Simulation summary

G₀W₀@r2SCAN gives AlNaSi2N4 (Pc, No. 7) a theoretical band gap by G0W0 of 5.54 eV.